With r2SCAN0, we obtain for Ag2CrGaO4 (C2/m) a calculated band gap Eg of 3.55 eV.
With HSE06, we obtain for NpSbTe (P4/nmm, No. 129) a volume per atom of 29.1 A^3/atom.
Calculations on Ru2Pt2Ni5 (C2/m) with MACE-MPA-0 (machine-learned potential) (remark: without LO-TO splitting) yield a top zone-centre optical mode of 236 1/cm.
With PBEsol, we obtain for AlIn5Sb3As3 (P3m1, No. 156) a bulk modulus K of 50 GPa.
With PBEsol, we obtain for LuCaNaH6 (P-6, No. 174) ((11-20) plane strained biaxially by -0.8%) an E_strained − E_unstrained of 0.724 meV per atom and a mean in-plane stress σ∥ (positive = tensile) of -1.049 GPa.
Calculations on Ba4SiGe3N8 (P-4) with HSE06 yield a volume per atom of 15.3 A^3/atom.
Calculations on V2Nb2Ti3 (C2/m, No. 12) with HSE06 yield a formation energy from the elements of 0.07 eV per atom.
Calculations on Ir6WTa (P-6m2, No. 187) with MACE-MPA-0 (machine-learned potential) yield a second-order elastic constant C44 of 165.6 GPa, a ν_VRH of 0.287, a vL (polycrystal) of 5.574 km/s, a transverse acoustic velocity vT in polycrystalline form of 3.044 km/s and a θD^el of 410.8 K.